| Compound | Symmetry | System | Functional | Result |
|---|---|---|---|---|
| Sc<sub>2</sub>BiS | R-3m | (11-20) surface plane, 3.8 Å film | HISS | work function φ 3.59 eV |
| CoNi4Cu | P4/mmm | (101) surface, 9.6 Å film | DFT (PBEsol) | total magnetic moment per atom 0.68 μ_B/atom |